Calculated properties

Compound  Functional  Remark  Reaction energy with each species adsorbed separately [eV]
decomposition of adsorbed SiFCH3 to adsorbed CH3 and adsorbed SiF on the Ru(0001) surface  optB88-vdW//rev-vdW-DF2  not checked against measurements  -0.31